Calculated properties

We ran r²SCAN+rVV10 on bismuth oxide iodide [P3m1] and found that its formation energy from the elements is -0.8 eV/atom.

We ran r2SCAN on Mn2RuP3 [Pnma] and found that its formation energy from the elements is -0.6 eV/atom.

We ran r²SCAN+rVV10 on Zn2OSe [P3] and found that its formation energy from the elements is -1.2 eV/atom.

We ran r²SCAN+rVV10 on NaReSiO6 [P-1] and found that its formation energy from the elements is -2.3 eV/atom.

We ran r2SCAN on tin [P4_2/ncm] and found that its formation energy from the elements is 0.0 eV/atom. Experiment gives Sn (gray, Fd-3m) a formation enthalpy of -0.5 kcal/mol (298 K).

We ran r2SCAN on PtGeO4 [P-42_1m] (nonmagnetic calculation) and found that its formation energy from the elements is -1.2 eV/atom.

We ran r2SCAN on moganite-type aluminium phosphate and found that its formation energy from the elements is -2.9 eV/atom. In the lab, AlPO4 (phase not stated) shows a formation enthalpy of -1733.8 kJ/mol (single crystal, 298 K).

We ran r²SCAN+rVV10 on Mg5Te4S [R3m] and found that its formation energy from the elements is -1.1 eV/atom.